compound, space group, system, theory, result
cubic K2HfRuO6, "Fm-3m, cubic", on the lattice of K2NbRuO6, r2SCAN meta-GGA, mean NN distance 2.086 Å; average of the 6 shortest interatomic distances from the Hf site 2.039 Å
RuB2, Pmmn, +2.25% shear strain between [001] and [100], r2SCAN meta-GGA, mean NN distance 1.932 Å; shortest bond length from B to its first coordination sphere 1.819 Å; longest B–neighbour distance in the first coordination sphere 1.892 Å
Ti3V3C4Si2, P3m1, on the lattice of Ti3Ta3C4Si2, r2SCAN meta-GGA, mean NN distance 2.223 Å; average V-site bond length (first coordination sphere) 2.155 Å
orthorhombic ordered LaZn0.5Cd0.5, "Pmm2, orthorhombic", on the lattice of La2ZnIn, r2SCAN meta-GGA, mean NN distance 3.278 Å; average of the 12 shortest interatomic distances from the Cd site 3.435 Å